DFT results

Task: estimate the r2SCAN+rVV10 result for Mo<sub>Zn</sub> in MgSe<sub>2</sub>Zn in P-4m2 (ordered alloy) (remark: the spin is unsure).
Answer: μ_Mo in the PAW sphere at defect charge state q = 0 3.12 Bohr magnetons and μ_Mo in the PAW sphere at defect charge state q = -1 3.61 Bohr magnetons